[PBE+D3(BJ)] monoclinic As₂Sb₂SeTe₅ (Pm), biaxially strained by +1% in the (001) plane, cell otherwise fixed: mean distance to the nearest neighbour = 2.852 Å, shortest distance from As to its first shell of neighbours = 2.566 Å, longest distance from As to its first shell of neighbours = 3.120 Å